First-principles data

intermetallic ZrTaIr2(1 1 0) surface [P4/mmm], slab thickness = 8.4 Å
functional: DFT (r2SCAN)
avg. NN distance r_NN: 2.764 Å
film thickness (nucleus to nucleus): 7.080 Å
shortest nearest-neighbor distance: 2.719 Å

Li3SbS4 [I-42m], W substituting for Sb, 1 in 8
functional: HISS
calculated widest DOS gap near the Fermi level E_F: 2.027 eV
calculated highest occupied to lowest unoccupied eigenvalue gap: 1.761 eV
total spin moment per cell: 1 Bohr magnetons
largest local spin magnetic moment μ_spin: 0.594 Bohr magnetons